Calculated properties

With r²SCAN ΔSCF on r²SCAN+rVV10 geometries, we obtain for an N atom (in C12H33N4Ti; bonded to 2 C and Ti; N-C 1.45 to 1.46 Å, N-Ti 1.98 Å) of reacted Ti(NEtMe)4 (turned into C12H33N4Ti (with H from the slab, on O)) on silanol-terminated SiO2 (α-cristobalite, (101) face) with 4.9 single ≡Si–OH sites per nm² (θ = 0.61 nm⁻²) (remark: not checked against measurements; other products may be lower) a core-level N 1s binding-energy shift (relative to N bonded to 2 C and Ti in gaseous Ti(NEtMe)4) of 0.02 eV and an initial-state part of the N 1s shift (relative to N bonded to 2 C and Ti in gaseous Ti(NEtMe)4) of 0.62 eV.
With r²SCAN with semicore states, we obtain for an O atom (bonded to 1 In, 2 Ga and 1 Zn at 1.87 to 2.24 Å) in amorphous InGaZnO_x (In/Ga/Zn molar ratio 4/1/1) (defect-free, melt-quenched sample 5) (remark: such values missed their lab check; a learned potential made the glass) a ¹⁷O quadrupolar coupling constant C_Q of 2.92 MHz.
With r²SCAN molecular dynamics, we obtain for one impact of a neutral 25 eV Cl atom on reconstructed clean β-Si3N4(0001) (normal incidence, aimed 0.1 Å from the highest Si atom, along a line passing 0.10 Å from Si 0.6 Å below the top and 1.66 Å from N at the top, slab at 0 K, depths measured down from the host's highest atom, negative above it) (remark: one trajectory, not a mean) a PE gain (t = 0.8 fs) of -0.27 eV, a PE gain (t = 6.1 fs) of -0.47 eV, a PE gain (t = 11.5 fs) of -0.75 eV, a PE gain (t = 16.8 fs) of 1.05 eV, a PE gain (t = 22.3 fs) of 13.92 eV and a PE gain (t = 29.6 fs) of 8.94 eV.
Calculations on Ge (Fd-3m) with Cd on 1.56% of the Ge sites (6.8×10²⁰ cm⁻³) (periodic array of neutral dopants, at the undoped r2SCAN lattice, no spin-orbit coupling, conduction band edge taken at L) with HSE06 on r²SCAN geometries (remark: not checked against measurements; the band is ill-defined at some k-points) yield an unfolded spectral weight at the Fermi wave vector k_F of 59 %, a Cd character of the band at the Fermi surface of 8.9 % and a replaced-atom character of the undoped band at the Fermi surface of 1.6 %.
Calculations on the reactant complex of the gas-phase oxygen transfer NbHCp2 + N2O → NbH(O)Cp2 + N2 (spin multiplicity 3) with PBE0-D3(BJ)//ωB97X-D3(BJ) (remark: not checked against measurements) yield a H_rel (298 K, separated reactants as zero) of -26.6 kJ mol⁻¹.
With binary-encounter-Bethe (BEB) theory on G0W0 levels//ωB97X-D3(BJ), we obtain for gaseous SeF2 (name: selenium difluoride) (remark: not checked against measurements) a total ionization cross section at an incident electron energy of 10 eV of 0.00444 Å², a total ionization cross section at an incident electron energy of 12 eV of 0.263 Å², a total ionization cross section at an incident electron energy of 15 eV of 0.626 Å², a total ionization cross section at an incident electron energy of 20 eV of 1.63 Å², a total ionization cross section at an incident electron energy of 30 eV of 3.44 Å² and a total ionization cross section at an incident electron energy of 50 eV of 5.20 Å².
With PBEsol ΔSCF on r²SCAN+rVV10 geometries, we obtain for a Cl atom (bonded to W, and to Al of the surface; Cl-W 2.47 Å, Cl-surface Al 2.34 Å; one of 2 alike) of intact adsorbed WCl6 on bare NiAl (110) substrate (θ = 1.08 nm⁻²) (remark: its lab check passed, but had no case like this; partly dissociated, with a bond stretched by over 18%; may be in another magnetic state; at best metastable, as a reacted form is lower) a BE(Cl 2p3/2) relative to the Fermi edge with single-line experimental calibration of 198.82 eV.
Calculations on an In atom (bonded to 5 O; 3.77 Å from the defect) at interstitial H (charge +1; as a hydroxyl; nearest metals Zn at 2.4 Å, Zn at 2.4 Å, In at 2.5 Å, In at 2.6 Å and In at 2.7 Å) in amorphous In-Ga-Zn oxide (In:Ga:Zn = 2:1:3) with r2SCAN (remark: such values missed their lab check, which had only other elements; a learned potential made the glass; the sign means little, as η is near 1) yield a nuclear quadrupole interaction constant C_Q(¹¹⁵In) of -219 MHz and a quadrupole asymmetry parameter η of 0.90.
With PBEsol on rescaled r²SCAN geometries, we obtain for interstitial Ar in W (Im-3m) (most stable site, Ar next to 4 W, Ar taken from Ar gas) (remark: not checked against measurements; the small cell strains the interstitial, raising its energy) an energy of solution ΔE_sol (ZPE not included) of 14.47 eV and a heat of solution with the ZPE correction calculated in r2SCAN of 14.55 eV.
Calculations on the reaction CH3CH2OH* → CH3CHOH* + H* on Mo(110) precovered with 1.7 PhEt per nm² (1.75 nm² cell, PhEt: ethylbenzene) with optB88-vdW//rev-vdW-DF2 (remark: the same calculation in rev-vdW-DF2 missed its lab check on clean surfaces' barriers; the search may have missed a lower arrangement of the layer; the clean surface's cell may differ in width) yield a transition-state destabilization relative to the clean surface, both energies referenced to the gas (positive = less stable) of 0.18 eV.
With rev-vdW-DF2, we obtain for the band of the N-C stretch of CH2 bonded to C and N (mixed with the N-C stretch of CH3 bonded to N; 3 modes per cell) at the reacting site after the step Si-H* + Hf(NEtMe)4 → Si-Hf(NEtMe)3* + HNEtMe on Si(111), with one H on each top Si atom (1.2 nm² cell) (remark: the product may have lower forms) an average bond length for the stretching mode of 1.460 Å.
Calculations on V_O containing one H in amorphous In_3Hf_1Zn_2O_x (one H–In bond (1.92 Å) and one H–Hf bond (2.21 Å), first O neighbour of H at 2.59 Å, defect in the 0 charge state) with r2SCAN (remark: a learned potential made the glass) yield a Bader charge on H of -0.54 e.
With HISS, we obtain for H_i in cuprite Cu2O (net magnetization 0 μB (q = +1), 1 μB (q = 0), metastable geometry for q = 0) (remark: such values missed their lab check) a Franck-Condon photoionization energy for electron release from charge 0 of 1.79 eV and an E_em for hole capture at q = 0 (vertical, if radiative) of 1.07 eV.
Calculations on an F atom (bonded to Ta; 3.1 Å above the adsorbate-free surface's top heavy atom; one of 2 alike) of intact adsorbed TaF5 on adsorbate-free Ir(111) (θ = 0.98 nm⁻²) with r²SCAN ΔSCF on r²SCAN+rVV10 geometries (remark: not checked against measurements) yield a ΔE_B(F 1s) + Φ(adsorbate-free surface), relative to the average over 5 F bonded to Ta in gaseous TaF5 of -3.11 eV, an initial-state part of the F 1s shift (relative to F bonded to Ta in gaseous TaF5, a mean over 5 such atoms, after adding the adsorbate-free surface's work function) of -0.58 eV and a final-state (screening) part of the F 1s shift (relative to F bonded to Ta in gaseous TaF5, a mean over 5 such atoms, after adding the adsorbate-free surface's work function) of -2.53 eV.
With rev-vdW-DF2, we obtain for an antiparallel bilayer of GaSe-type AlS on GaS in AbbA BaaB stacking (sites labeled bottom to top, uppercase for anions and lowercase for cations, strained to the same lattice parameter) (remark: not checked against measurements) a vertical separation between the closest atomic planes of neighboring layers of 3.173 Å, a potential step ΔV (upper minus lower vacuum) of 17.1 mV, an in-plane rigid-layer mode frequency of 17.8 cm-1 and an ω_LBM (rigid layers) of 36.6 cm-1.
Calculations on a Si dangling bond (backed by three O) near the interface of SiO2 on Si0.75Ge0.25(110) strained to Si (4.3 Å into the amorphous SiO2 from interface 2, total charge 0, reaction: Si-H + HCl → Si-Cl + H2) with RPBE + transition-state theory with a kT/h prefactor (remark: one path at one site in one model; the reactants have a lower arrangement; not checked against measurements) yield a log10 of the forward rate constant (s⁻¹) from the ZPE-corrected barrier at 125 °C of 2.8 and a log10 of the forward rate constant (s⁻¹) from the ZPE-corrected barrier at 400 °C of 7.1.
With HSE06, we obtain for Sb_In in InAl3P4 (No. 215) (atomically ordered alloy) a zero-phonon energy for hole capture at a centre of charge +1 of 1.26 eV, a reorganization energy for hole capture by the q = +1 defect of 0.25 eV, a mean energy of the phonons coupled to hole capture by a centre of charge +1 of 42 meV, a lower bound on the Huang–Rhys factor S for hole capture in charge state +1 of 6.1, a classical hole capture barrier from the configuration coordinate diagram (initial charge +1) of 0.99 eV and a peak emission energy E_em for hole capture at charge +1 (if radiative) of 1.00 eV.
Calculations on a substrate-free Hf0.5Zr0.5O2 film 8 cation layers thick, cut parallel to the (100) plane of the tetragonal P42/nmc crystal (indices based on a 3.6 × 3.6 × 5.2 Å unit cell, alternating Hf/Zr layers, 3 extra O (peroxo) per 37 Å² on each side) with r²SCAN+rVV10 (remark: not checked against measurements; it may have no barrier to the lower form; only metastable) yield a mean bond length of peroxide O bound to 3 cations (at the face with the lower vacuum level) of 2.17 Å and a mean Bader charge of peroxide O bound to 3 cations (at the face with the lower vacuum level) of -0.79 e.
Calculations on the reaction O-GaEt2* + H2O2 → O-GaEt(OEt)* + H2O (oxidant's insertion; following O-H* + GaEt3 → O-GaEt2* + C2H6; the grafted Ga is bonded to one O and one OH of the surface) on hydroxylated β-Ga2O3 substrate, (010) face, OH site density 5.8 nm^-2 (terminal) and 5.8 nm^-2 (bridging) (1.37 nm² supercell) with transition-state theory on RPBE//r²SCAN+rVV10 (remark: not checked against measurements; a higher saddle may lie on the way; a lower path may exist; a structure isn't fully relaxed; the barrier may be largely the molecule's release from another site) yield a log10(rate/s⁻¹) per free site from the gas at 1 Torr, 200 °C of -7.9, a log10(rate/s⁻¹) per free site from the gas at 1 Torr, 300 °C of -6.3, a log10(rate/s⁻¹) per free site from the gas at 1 Torr, 400 °C of -5.1 and a base-10 logarithm of the rate constant (s⁻¹) at 100 °C, with the adsorbed state as the initial state of 0.0.
Calculations on the (C_O + H_i) complex in HfO2 (No. 29) (C1-symmetric defect at the 3-fold O site, q = +1) with HSE06 at r²SCAN's lattice yield a bond length r(H–C) in the defect centre of 1.090 Å.
With TASK on r²SCAN geometries, we obtain for cubic ZnS (F-43m) with In on 3.12% of the Zn sites (8.0×10²⁰ cm⁻³) (periodic array of neutral dopants, at the undoped r2SCAN lattice, no spin-orbit coupling) (remark: not checked against measurements) a spin magnetic moment per dopant atom of 1 μ_B, an atom-resolved magnetic moment M(In) of 0.21 μ_B and a spin magnetic moment on the atoms coordinating In of 0.36 μ_B.
Calculations on the reaction CHF2* → CF2* + H* on Rh(100) with harmonic transition-state theory on RPBE//rev-vdW-DF2 yield a log10 of the rate constant of the forward reaction in s⁻¹ at 200 °C of 10.2, a log10 of the rate constant of the forward reaction in s⁻¹ at 300 °C of 10.5, a log10 of the rate constant of the forward reaction in s⁻¹ at 400 °C of 10.8 and a log10 of the reverse rate constant in s⁻¹ at 300 °C, per site at unit coverages of 6.1.
Calculations on Nb–O bond cleavage in NbO(OH)2-ONbO(OH)2 (a cluster model of Nb2O5) by HCl in aqueous solution (3 additional explicit water molecules, 1 M preassociated etchant, incoming ligand binds to the metal first) with r²SCAN-D4/SMD//B3LYP-D4 (remark: this method missed its lab check; the metal has fewer neighbors than in many solids, so may react far more easily than its film; the metal may hold too few waters; ωB97M-V's barriers on metals are below measured ones; forms with a further bridge, which can be much lower, were left out) yield a free energy of activation ΔG_act (25 °C, max. rise from reactants or any prior minimum) of 34.4 kJ mol⁻¹ and a decadic logarithm of the Eyring–Polanyi rate per bond in s⁻¹ at 25 °C with the pre-formed etchant complex at 1 mol dm⁻³ of 6.8.
Calculations on the reaction TiCpCl3* → TiCl3* + (Cp)* on Al-terminated γ-TiAl(110) precovered with 6.6 H per nm² (supercell area of 1.37 nm²) with rev-vdW-DF2 (remark: this method missed its lab check on clean surfaces' barriers; counts from the reactant's rearranged layer; the top may be too high, as its layer is in a higher form than the reactant's; DFT didn't follow the whole path; it binds differently on the clean surface; the clean surface's value is doubtful) yield a transition-state destabilization relative to the clean surface, both energies referenced to the gas (positive = less stable) of -0.86 eV.